Computed values

orthorhombic U4SbPN4 (space group Cmmm) was studied in HSE06 (remark: doubtful: it includes the strain energy of another functional's geometry), where its energy of mixing from U2SbN2 and U2PN2 in the I4/mmm structure equals -72.86 meV/atom.